First-principles data

Formula	System	Method	Remark	Result
a free-standing (112) film of 8 cation layers cut from tetragonal (P42/nmc) ZrO2	indexed on a 3.6 × 3.6 × 5.2 Å cell, with 1 × (3 O replaced by 2 N) on each face per 37 Å² cell	HSE06 on r2SCAN+rVV10 geometries	not checked against measurements; it may have no barrier to the lower form; only metastable	specific surface energy (mean of both faces, relative to the crystal and free NH3 and H2O at 0 K) 3.25 J m⁻²; excess energy over the bulk monoclinic (P21/c) polymorph and free NH$_3$ and H$_2$O molecules at 0 K 1033.6 meV per cation; energy of the substituted film plus released H$_2$O minus that of the bare film plus consumed NH$_3$, per 3 O replaced by 2 N 3.807 eV; absolute electrostatic potential energy difference between the vacuum regions on either side of the slab 0.19 eV; IP − IP_bare (each from the bulk valence band edge and averaged over both faces) -0.27 eV
a free-standing (101) film of 8 cation layers cut from monoclinic (P21/c) HfO2	bare	LDA on r2SCAN+rVV10 geometries	not checked against measurements	specific surface energy (mean of both faces) 2.01 J m⁻²; total energy relative to the bulk m-phase (P21/c) 640.4 meV per cation; absolute electrostatic potential energy difference between the vacuum regions on either side of the slab 0.01 eV
vacuum-separated Hf$_{0.5}$Zr$_{0.5}$O$_2$ (101) slab containing 8 cation planes and constructed from the non-centrosymmetric orthorhombic structure (space group Pca2_1)	c-axis polarization, alternating hafnium and zirconium planes, uptake of 3 H$_2$O per face, negative face gaining 1 H⁺ from the positive face, both per 37 Å² cell	r2SCAN on r2SCAN+rVV10 geometries	not checked against measurements	specific surface energy (mean of both faces, relative to the crystal and free H2O at 0 K) -0.15 J m⁻²; formation energy relative to monoclinic P21/c bulk and gas-phase H$_2$O at 0 K 12.2 meV per cation; parent bulk phase energy with the monoclinic (P21/c) bulk set to zero 54.6 meV per cation; energy change per cell on H$_2$O uptake, relative to the bare film (negative if favourable) -9.641 eV